AuAl2 [Fm-3m], He trapped at a vacancy of Au, He adjacent to 8 Al and 5 Au by r2SCAN => He LVM energy (lowest of 3 modes, fixed host) 59 meV, He LVM energy (middle of 3 modes, fixed host) 63 meV, highest vibrational mode energy ħω of He (host atoms fixed) 63 meV
Pd2Si [P-62m], vacancy-mediated migration of Ni, on the Pd sublattice, in a pair with one Pd vacancy by RPBE on r2SCAN geometries (remark: not checked against measurements) => solute–vacancy binding energy (positive = attractive) 0.05 eV